Calculated properties

crystal & symmetry & theory & result \\
\hline
alpha-AgSbS$_{2}$ & C2/c, #15 & r²SCAN+rVV10 & B$_{0}$ 32 GPa \\
ZrGe2O6 & P-31m & LDA & magnetic moment 0.0 μB/atom \\
tetragonal FeNi$_{3}$Be$_{2}$ & P4/mmm, #123 & r2SCAN & magnetic moment 0.6 μB/atom \\
triclinic PtICl & P$\bar{1}$, #2 & r2SCAN & V/N 31 A^3/atom \\